According to HSE, BaCoNb2O8 in P-1, no. 2 has a computed direct band gap of 3.01 eV.
According to r²SCAN, ZrNb3C4 in Cmmm has a reflectance dip wavelength of 490 nm and a R at the reflectance dip of 33 %.